DFT results

CuTcO₄ (0001) surface [P6₃mc] by r2SCAN+U+rVV10 (remark: may be polar) → E_surf 0.33 J m-2
V₃C (021) surface [Cmcm] by DFT (r2SCAN) → E_surf 2.81 J m-2
BaLaPt₅₀ [R3̄] by DFT (r2SCAN) → G-modulus 41 GPa, Young's modulus E 115 GPa
CaZnHf2O6 [R-3] by DFT (r2SCAN) → crystallographic density Dx 7.42 g cm⁻³, energy relative to competing phases 80 meV per atom, cohesive energy per atom 6.55 eV atom⁻¹